Calculated properties

| Compound | Theory | Remark | Substitutional P energy relative to the most stable P site there [eV] | Energy of the P interstitial/interstitialcy relative to the lowest-energy P configuration there [eV] |
|---|---|---|---|---|
| bcc Mo Σ9 (114)[1-10] symmetric tilt grain boundary, P diffusion | PBEsol | the same calculation in r2SCAN missed its lab check | 0.00 | 0.26 |